| compound | case | functional | result |
|---|---|---|---|
| gaseous HNCO | name: isocyanic acid | ωB97X-D3(BJ) | C-O internuclear distance 1.163 Å; C-N internuclear distance 1.211 Å; N-H internuclear distance 1.005 Å |
| gaseous cyclo[C(CO)CHCHCHCH] | - | PBE0-D3(BJ) | bond length d(C–O) 1.15 Å; d_min(C-C) 1.320 Å; max. C-C bond length 1.45 Å; bond length d(C–H) 1.08 Å |
| product complex of the gas-phase reaction Al(CH3CH(CH3)O)(CH3)2 + Si(OCH3)(OSiH3)3 → Al(OSi(OSiH3)3)(CH3)2 + CH3CH(CH3)OCH3 | singlet; second reactant: a molecular model of a methoxy group; surface modeled: silica | ωB97X-D3(BJ) | C-O internuclear distance for the bond formed in going from reactants to products 1.43 Å; Mayer bond order of the C–O bond formed in the reaction 0.85 |
| gaseous HCOCl | name: formyl chloride | ωB97X-D3(BJ) | C-O internuclear distance 1.180 Å; C-H internuclear distance 1.097 Å; C-Cl internuclear distance 1.761 Å; Cl-C-H bond angle 110 deg; Cl-C-O bond angle 123 deg; H-C-O bond angle 126 deg |
| gaseous COBr | name: bromooxocarbon | ωB97X-D3(BJ) | C-O internuclear distance 1.139 Å; C-Br internuclear distance 2.110 Å; Br-C-O bond angle 129 deg |